Computed values

PET-OMat-S (machine-learned potential) run on Al3 Cu1 Rh2 in P-3m1 finished: lowest optical phonon at the zone centre (negative if imaginary) = 105.1 cm⁻¹
WC run on Be1 Te4 Zn3 in P-43m, +1.5% biaxial strain in the (111) plane, other dimensions held finished: calculated band gap = 1.43 eV
HSE06 run on As2 Co2 Zr1 in I4/mmm finished: density of states within about 0.2 eV of the Fermi level = 0.268 states/eV per atom, spin polarisation near the Fermi level = -22.55 %, largest spin moment on one atom = 0.977 μB
PET-OMAD-S (machine-learned potential) run on As2 Ga5 N2 P1 in R3m finished: volume = 17.3 Å³/atom